DFT results

OH⁻-induced rupture of the Si–F bond of Si(OH)3-F in aqueous media (6 further explicit waters, etchant at 1 mol/L, associative path) was studied in ωB97M-V/C-PCM//B3LYP-D4 (remark: this method missed its lab check; the change with temperature is unreliable), where its log10 of the Eyring rate per bond in s⁻¹ (80 °C, 1 mol/L of etchant) equals 4.7.